Task: estimate the HSE06 result for a single oxygen vacancy near the interface between (100)-oriented orthorhombic Hf<sub>0.5</sub>Zr<sub>0.5</sub>O<sub>2</sub> and the amorphous SiO<sub>2</sub> beneath it (3.0 Å from interface 1 on the o-Hf<sub>0.5</sub>Zr<sub>0.5</sub>O<sub>2</sub> side, site with 2 Hf and 2 Zr neighbours) (remark: one site in one model; this method missed its lab check).
Answer: thermodynamic transition level (+1/0) with respect to the valence band maximum of orthorhombic Hf<sub>0.5</sub>Zr<sub>0.5</sub>O<sub>2</sub> 4.14 eV, transition level below conduction band of orthorhombic Hf0.5Zr0.5O2 (+1/0) 1.43 eV, (+1/0) charge transition level above the a-SiO<sub>2</sub> VBM 4.74 eV, energy from the +1/0 transition level up to the amorphous SiO<sub>2</sub> CBM 2.73 eV, thermodynamic transition level (0/-1) with respect to the valence band maximum of orthorhombic Hf<sub>0.5</sub>Zr<sub>0.5</sub>O<sub>2</sub> 5.08 eV and transition level below conduction band of orthorhombic Hf0.5Zr0.5O2 (0/-1) 0.48 eV